{"compound": "S-segregated Mo(001)/TiN(001) coincidence interface", "system": "1 solute per 0.79 nm², 8:9 surface unit cell match, twist angle 45°, TiN strain -0.7% and -0.7%", "method": "RPBE", "remark": "not checked against measurements; an idealized interface, with no sites tried inside the TiN", "segregation energy at the preferred site with respect to the substitutional position in bulk Mo (negative = exothermic) [eV]": -2.33}